DFT results

CaAg2Sn3 in Immm, #71; r2SCAN; calculated band gap with spin-orbit coupling: 0.00 eV
Y2NiPt3Ge4 in P-4m2, #115; r2SCAN; volume: 18 Å³ per atom
CuGaSeS in Cc; r2SCAN; electron density of states mass: 0.13 m_e; effective density of conduction states at 300 K: 1.2e+18 per cm³; distance to the next conduction band: 1.21 eV; hole mass: 0.64 m_e; hole density of states mass: 0.80 m_e; effective density of valence states at 300 K: 1.8e+19 per cm³
SrPd3Si in Imma, #74; r2SCAN; states at the Fermi level: 0.40 per eV per atom